DFT results

Compound & Symmetry & System & Method & Remark & Result \\
\hline
AlN & - & Ce on the Al site (CeAl), neutral, 1 unpaired electron, 1e20 defects/cm³ & PBEsol (partly with r²SCAN force constants) + T-matrix and Boltzmann transport & the same calculation in r2SCAN missed its lab check; leaves out scattering by the defect's spin or reorientation; sensitive to a small gap between the defect's levels & phonon thermal conductivity normal to the c-axis at room temperature 101 W/(m·K); lattice thermal conductivity along the c axis at room temperature 104 W/(m·K) \\
4H-SiC & - & Ti at an interstitial site ($\mathrm{Ti_{i}}$), 4H polytype, charge +2, 2 unpaired electrons, no free-carrier scattering, averaged over directions & r²SCAN + T-matrix and Boltzmann transport & this method missed its lab check on dopants that give free carriers; the defect's scattering is probably a little low; leaves out scattering by the defect's spin or reorientation & lattice thermal conductivity κ$_{L}$ (300 K, 1e17 defects/cm³) 428 W/(m·K); phonon heat conductivity for 1 × 10¹⁸ defects per cubic centimetre at room temperature 420 W/(m·K); phonon contribution to the thermal conductivity at room temperature with 1 × 10¹⁹ defects per cm³ 366 W/(m·K); lattice contribution to the thermal conductivity at room temperature with 1 × 10²⁰ defects per cm³ 215 W/(m·K); lattice thermal conductivity at room temperature for a defect concentration of 1 × 10²¹ cm⁻³ 89.8 W/(m·K) \\
ZnInGaO4 & R3m & Ir on Zn's site, ordered model, charge +3, no free-carrier scattering, 1e20 defects/cm³, averaged over directions & r²SCAN + T-matrix and Boltzmann transport & this method missed its lab check on dopants that give free carriers; the defect's scattering is probably a little low; the real, disordered material conducts heat much less well & κ$_{lat}$ at room temperature with the defect modeled as a pure force-constant perturbation 17.2 W/(m·K) \\